Calculated properties

interstitial O near the interface of monoclinic HfO2(001) on amorphous SiO2, 6.3 Å into the monoclinic HfO2 from interface 1, bonded to 3 Hf + 1 O at charge +2, bonded to 3 Hf at charge -2 by TASK (remark: one site in one model; shallow levels aren't counted; the defect moves or rebonds away from this site; its depth differs with its charge) → stable charge q for E$_F$ at the VBM of monoclinic HfO$_2$ 2 e, lowest-energy charge state with E$_F$ at the CBM of monoclinic HfO$_2$ -2 e